* Cl$_8$OPSb [Pnma]: HSE06+D3(BJ) lowest Γ-point phonon frequency excluding acoustic modes (imaginary reported as negative) 11.61 cm^-1
* intermetallic Sc$_3$PtAu$_2$ [P4/mmm]: DFT (PBEsol) cell volume per atom 18.4 Å³/atom
* barium aluminum titanium oxide BaAl$_2$TiO$_6$ [R$\bar{3}$]: DD-r2SCANH strong optical absorption onset E$_{onset}$ at 10 μm⁻¹ 6.533 eV, optical reflectivity at a wavelength of 589 nm 7.508 %, refractive index n (λ = 589 nm) 1.755, imaginary refractive index (589 nm) 0.000, refractive index n (λ = 193 nm) 2.315, imaginary refractive index (193 nm) 0.051
* C$_2$H$_6$S$_6$ [P2$_1$/c]: DFT-LDA (remark: doubtful: it includes the strain energy of another functional's geometry) formation energy -0.03 eV atom⁻¹